{"compound": "GaN", "system": "P–As complex (P_N–As_N), charge +1, spin 1/2, about C1 symmetry, nucleus: Ga with 3 N at 1.92 to 1.93 Å and 1 As at 2.29 Å, 2.29 Å from the atom with the most spin, the lower in isotropic coupling's size of 2 such", "method": "DD-PBE0 on HSE06 geometries", "remark": "the isotropic part lacks core polarization", "⁶⁹Ga isotropic hyperfine coupling [MHz]": -28.4, "b(⁶⁹Ga) (axial hf term, A∥ = a + 2b) [MHz]": -1.21}
{"compound": "Si2N2O", "space_group": "Cmc21", "system": "B on Si's site next to O on N's site, charge 0, C1 symmetry, local vibrational mode: the 2nd highest of 2, in a phonon gap", "method": "RPBE at r2SCAN's lattice", "remark": "its lab check passed, but had no case like this; may lie within the host's longitudinal optical band", "mode frequency (harmonic) [cm-1]": 799}
{"compound": "the reaction Ru(C2H4)Cp(CO)2* → RuCp(CO)2* + C2H4* on Ru(0001)", "method": "harmonic transition-state theory on optB88-vdW//rev-vdW-DF2", "remark": "the same calculation in rev-vdW-DF2 missed its lab check on barriers; the path may rise further; only an estimate, as no saddle converged", "log₁₀(k_−1/s⁻¹), reverse step, per site with θ = 1 for each reacting adsorbate, T = 300 °C": 7.5}
{"compound": "the reaction HF* → F* + H* on Co/Si-terminated CoSi2(110)", "method": "optB88-vdW//rev-vdW-DF2", "remark": "the same calculation in rev-vdW-DF2 missed its lab check", "energy barrier for the surface reaction from the adsorbed initial state [eV]": 0.39, "TS energy vs. gas-phase reactant [eV]": 0.16}
{"compound": "amorphous Ga-Zn oxide (Ga:Zn = 5:1)", "system": "O atom (neighbours Ga at 1.85 Å (which has 4 O), Ga at 1.85 Å (4 O), Zn at 1.99 Å (5 O)), defect-free, quenched sample 6, 1 eV broadening, energy scale calibrated to ZnO's measured peak", "method": "LAK with a full core hole on r2SCAN geometries", "remark": "such values missed their lab check; a learned potential made the glass", "photon energy at which the O K-edge absorption cross section first reaches 0.25 Mb [eV]": 532.71, "centre of gravity of the oxygen K-edge X-ray absorption spectrum over 528–548 eV [eV]": 538.80, "position of the 1st of 3 absorption peaks at the O K edge [eV]": 534.3, "E_peak (O K-edge XAS, 2nd of 3 peaks) [eV]": 538.3, "energy of the 3rd of 3 absorption maxima at the oxygen K edge [eV]": 544.7}
{"compound": "Si0.5Ge0.5(100)-(2×1), with one H on each dimer atom", "system": "reaction Si-H* + Sn(NMe2)4 → Si-Sn(NMe2)3* + HNMe2 (ligand exchange on a hydrogen-ended surface), 1.22 nm² cell", "method": "r2SCAN+rVV10", "remark": "not checked against measurements; one random arrangement of the alloy; the saddle may be that of another motion", "activation energy from the adsorbed state [eV]": 0.49, "apparent barrier referenced to separated reactants [eV]": -0.18, "reverse barrier from the adsorbed products [eV]": 0.61}
{"compound": "Si₄₀O₇₀ model of amorphous SiOₓ with x = 1.75", "system": "reaction Si-Si + HCl → Si-Cl + H-Si of one molecule with one Si-Si bond, at one 2.35 Å bond selected for low transition-state energy, attacked Si coordinated by 3 O and 1 Si, leaving Si by 3 O and 1 Si, its other bonds at 105°, 112° and 116° to the breaking bond", "method": "r2SCAN+rVV10", "remark": "this method missed its lab check on reaction energies; the glass is a bond-switching model", "E(product) − E(empty glass) − E(free molecule) [eV]": -0.45}
{"compound": "an O vacancy near the interface of amorphous La2O3 on amorphous HfO2", "system": "3.2 Å into the amorphous HfO2 from interface 1, at a site bonded to 4 Hf", "method": "r2SCAN", "remark": "one site in one model; a metastable level in HSE06; the same calculation in HSE06 missed its lab check", "(+1/0) charge transition level above the VBM of amorphous La₂O₃ [eV]": 2.71}
{"compound": "GaP", "system": "vacancy–Si complex (V_Ga–Si_Ga), charge 0, Cs symmetry, local vibrational mode: the highest of 4, mainly a stretch of P-Si", "method": "r2SCAN", "remark": "the ground state's spin is unsure; a nearby empty level may soften the modes too much", "mode frequency (harmonic) [cm-1]": 462, "vibrational wavenumber in the harmonic approximation using a cell with 64 sites and a single k point [cm-1]": 479, "harmonic frequency with the defect's ²⁸Si replaced by ³⁰Si [cm-1]": 454}
{"compound": "Ba-substituted rocksalt CaO (1 Ba_Ca per 16-f.u. cell)", "system": "zero stress, Im-3m, pseudocubic axes a ≤ b ≤ c", "method": "LDA", "remark": "the same calculation in r2SCAN+rVV10 missed its lab check", "ω_soft (E ∥ a) [cm-1]": 106, "soft phonon frequency for polarization along b [cm-1]": 106, "wavenumber of the soft transverse optical phonon polarised along c [cm-1]": 106, "fractional soft-mode contribution to ε_ion along a": 0.11, "soft-mode share of the b-axis lattice permittivity": 0.11, "relative weight of the soft mode in the phonon part of the permittivity (E ∥ c)": 0.11}
{"compound": "a free-standing (100) film of 6 cation layers cut from polar orthorhombic (Pca21) ZrO2", "system": "polar axis c, 1×2 cell, bare, doped with 2 N for O and 1 O vacancy per 51 Å² cell, dopants in the middle layers", "method": "r2SCAN+rVV10", "remark": "not checked against measurements; the doped film is only metastable", "mean doping-induced bond-vector change in cation layer 1 from the surface, averaged over both faces [Å]": 0.16, "mean doping-induced bond-vector change in cation layer 2 from the surface, averaged over both faces [Å]": 0.22, "mean doping-induced bond-vector change in cation layer 3 from the surface, averaged over both faces [Å]": 0.24}
{"compound": "(101) α-cristobalite SiO₂ bearing 4.9 NH₂ groups per nm²", "system": "etch step (*O)SiF3 + HF(g) + NH3(g) → *OH + NH3(g) + SiF4(g) (HF breaking the last Si-O back bond, with NH3 as the proton's relay; once the site has reacted with 2 HF), lateral cell size: 1.63 nm²", "method": "HSE06-D3(BJ)//r2SCAN+rVV10 with a CCSD(T) cluster correction", "remark": "r2SCAN+rVV10 missed its lab check on barriers; a better way to the gas may need less; the surface is metastable, as it has a lower form", "overall reaction barrier, taken as the greatest climb from any state to a later one on the energy profile including desorption [eV]": 1.62}
{"compound": "β-Si3N4(0001) with 6.0 NH2 and 6.0 NH per nm²", "system": "band of the N-H stretch of weakly hydrogen-bonded NH bonded to two Si (the lower in wavenumber of 2 such; one mode per cell) at the reacting site before the step N-HfCl3* + NH3 → N-HfCl2(NH2)* + HCl (earlier: HfCl4 binds at N-H and loses Cl as HCl), 1.5 nm² cell", "method": "r2SCAN+rVV10", "remark": "such values missed their lab check in r2SCAN+rVV10; rough for a hydrogen-bonded group", "0→1 transition wavenumber (Morse oscillator estimate) [cm-1]": 3192}
{"compound": "sapphire (Al₂O₃)", "system": "Ga–F complex (Ga_Al–F_O), charge 0, spin 1/2, about C1 symmetry, nucleus: Ga with 5 O at 1.93 to 2.25 Å, part of the defect and with the most spin", "method": "r2SCAN on HSE06 geometries", "remark": "this charge is never the stable one; the isotropic part lacks core polarization; in a test radical the isotropic part was over 25% off the all-electron value", "⁶⁹Ga isotropic hyperfine coupling [MHz]": 7482, "b(⁶⁹Ga) (axial hf term, A∥ = a + 2b) [MHz]": 55.4}
{"compound": "two-dimensional ZrOI₂ monolayer with the NbOI₂-type lattice", "system": "structure relaxed starting from a polar configuration", "method": "LDA", "remark": "not checked against measurements; it has no polar well", "valence band edge E_v relative to the vacuum above the top surface [eV]": -5.797, "E_CBM − E_vac (top side) [eV]": -4.980}
{"compound": "reaction in which HO₂⁻ in water oxidizes the silicon–silicon bond of the Si model cluster SiH₂(SiH₃)-SiH₃", "system": "with 1 more explicit water and 1 M etchant, oxidation over multiple steps", "method": "DLPNO-CCSD(T)/CBS//B3LYP-D4 plus ωB97M-V/SMD solvation", "remark": "this method missed its lab check; with so few waters the separated reactants lie too high, so the etchant seems too reactive", "Gibbs free energy of the reactant complex relative to the separated reactants at 25 °C [kJ mol⁻¹]": 28.6, "free energy of the Si–O bond-forming transition state TS1 relative to the isolated reactants at 25 °C [kJ mol⁻¹]": 31.6, "Gibbs energy change on forming the intermediate (bond not yet broken) from the isolated reactants at 25 °C [kJ mol⁻¹]": 11.9, "ΔG(isolated reactants → TS2) at 25 °C (Si-O forms while Si-Si and O-O break in TS2) [kJ mol⁻¹]": 27.4, "free energy of the product complex with respect to the isolated reactants at 25 °C [kJ mol⁻¹]": -504.3}
{"compound": "Ge at the coincidence interface of Mo(110) with Ta-terminated WC-type TaN(0001)", "system": "one solute atom per 1.05 nm², matched at 15:14 surface cells, rotated by 0.4°, TaN strained by 1.4% and -0.7%", "method": "PBEsol", "remark": "not checked against measurements; an idealized interface, with no sites tried inside the TaN", "impurity segregation energy from substitutional solution in bulk molybdenum, energetically most favourable site (negative if bound) [eV]": -0.43}
{"compound": "non-crystalline Ga-Zn oxide of metal composition Ga:Zn = 1:5", "system": "O atom (bonded to 1 Ga and 3 Zn at 1.87 to 2.04 Å), pristine structure from quench run 7", "method": "LAK on r2SCAN geometries", "remark": "such values missed their lab check; a learned potential made the glass; the sign means little, as η is near 1", "¹⁷O quadrupolar coupling constant C_Q [MHz]": -1.57}
{"compound": "polar Pca2_1 ZrO₂(001) slab between the (110) faces of two tungsten electrodes shorted together", "system": "8 cation planes thick, bcc W strained to fit the film, abrupt single-domain model, polarization counted from cubic fluorite, with 1/2 O removed for each outermost cation at its top interface, polarized away from the top interface", "method": "TASK on r2SCAN+rVV10 geometries", "remark": "not checked against measurements", "out-of-plane internal field E_int in the film (positive if parallel to the polarization) [MV/cm]": 3.2}
{"compound": "GaAs", "system": "vacancy–Sn complex (V_Ga–Sn_Ga), charge 0, spin 1, about Cs symmetry, nucleus: As with 3 Ga at 2.44 to 2.46 Å, with the most spin", "method": "HSE06", "remark": "probably depends on the cell's size; the isotropic part lacks core polarization; in a test radical the isotropic part was over 25% off the all-electron value", "Fermi contact hyperfine constant of ⁷⁵As [MHz]": 182, "⁷⁵As dipolar hyperfine coupling A_dip (A∥ = A_iso + 2A_dip) [MHz]": 65.9}
{"compound": "InAlP2", "space_group": "P-4m2", "system": "W on In's site", "method": "HSE06", "minimum W–P interatomic distance in charge state -1 [Å]": 2.35, "off-centre displacement of the W atom at charge -1 [Å]": 0.02}
{"compound": "Pt", "space_group": "Fm-3m", "system": "I trapped at a vacancy, vacancies in equilibrium, under 1 bar of I2, if no compound forms", "method": "PBEsol on rescaled r2SCAN geometries", "remark": "not checked against measurements; run without spin, though r2SCAN would give the crystal moments", "log10 of the iodine solubility (atoms per host atom) at 100 °C": -31.3, "log10 of the iodine solubility (atoms per host atom) at 400 °C": -19.0, "log10 of the iodine solubility (atoms per host atom) at 800 °C": -13.3}
{"compound": "amorphous InGaZnO₄ slab bearing 6.9 OH per square nanometer of surface", "system": "band of the Hf-O stretch of OH bonded to Ga and Hf (one mode per cell) at the reacting site after the step O-HfCl3* + H2O → O-HfCl2(OH)* + HCl (earlier: HfCl4 binds at O-H and loses Cl as HCl), slab model with a cell area of 1.2 nm²", "method": "PBEsol", "remark": "not checked against measurements; one small patch, and a learned potential made the glass; other bonds also changed, which the equation doesn't show; the product may have lower forms; rough, from few k-points", "IR intensity per cell summed over both in-plane directions [km/mol]": 220}
{"compound": "NbB₂", "space_group": "P6/mmm, no. 191", "system": "migration of the Ga interstitial", "method": "r2SCAN", "local magnetic moment on Ga in the most stable configuration [μ_B]": 0, "ground-state relaxation volume [Å3]": 21.3, "closest Ga-B contact in the lowest-energy structure [Å]": 1.99}